{"compound": "gallium nitride", "space_group": "P6₃mc, No. 186", "system": "ordered alloy with Sc substituting for 1 of 4 Ga atoms, wurtzite structure, neutral Ga3ScN4 cell of symmetry P3m1, Sc fills whole (0001) planes, in tension along [0001], other stresses relaxed", "method": "DFT (r2SCAN)", "shortest Sc–N bond length at peak stress among bonds present in the unstrained crystal [Å]": 2.04, "longest Sc-N distance at maximum stress among pairs that are neighbours in the undeformed lattice [Å]": 2.51, "shortest Ga–N bond length at peak stress among bonds present in the unstrained crystal [Å]": 1.97, "longest Ga-N distance at maximum stress among pairs that are neighbours in the undeformed lattice [Å]": 2.24}